First-principles data

| compound | space group | case | theory | remark | result | measured |
|---|---|---|---|---|---|---|
| AgNO3 | R3m | - | PBE+D3(BJ) | - | direction-averaged optical dielectric constant 3.305; static refractive index n(0) averaged over directions 1.818; birefringence n∥ − n⊥ relative to the optic axis -0.348 | AgNO3 (Pbca): refractive index = 1.744 (293 K) |
| NaMgAs | P4/nmm | uniaxial [100] strain of -1.5% | DFT-PBEsol | doubtful | direction-averaged optical dielectric constant 8.222; static refractive index n(0) averaged over directions 2.867 | - |
| Se | P3_121 | (0001) plane strained biaxially by +4.5% | PBE+D3(BJ) | doubtful | direction-averaged optical dielectric constant 14.77 | unstrained Se (P3121): electronic permittivity = 13.3 (along c, 298 K, crystalline) |
| In3Al2BN6 | P31m | uniaxial [0001] strain of +1%, laterally clamped | DFT-PBE | doubtful | direction-averaged optical dielectric constant 7.695; static refractive index n(0) averaged over directions 2.774 | - |
| ZnTe | - | (001) plane strained biaxially by +2.4% | DFT-PBE | doubtful | direction-averaged optical dielectric constant 9.336 | unstrained ZnTe (F-43m): electronic permittivity = 7.28 (300 K) |
| WZ AlAs | - | (0001) plane strained biaxially by +3% | DFT-PBEsol | doubtful | direction-averaged optical dielectric constant 9.840; static refractive index n(0) averaged over directions 3.137 | unstrained AlAs (F-43m): electronic permittivity = 8.5; unstrained AlAs (zincblende, F-43m): refractive index = 3.2 (298 K) |
| AlBN2 | R3m | uniaxial [0001] strain of -0.5% | PBEsol+D3(BJ) | - | direction-averaged optical dielectric constant 4.871; static refractive index n(0) averaged over directions 2.207; birefringence n∥ − n⊥ relative to the optic axis -0.021 | - |
| CsTlI2 | P4/mmm | - | DFT-PBE | - | direction-averaged optical dielectric constant 4.452; static refractive index n(0) averaged over directions 2.110 | - |